When ordered Cd0.25Zn0.75S(11-20) surface in R3m (5.8 Å film) is calculated with DFT-LDA (remark: doubtful: it includes the strain energy of another functional's geometry), the surface energy σ is 0.58 J m⁻².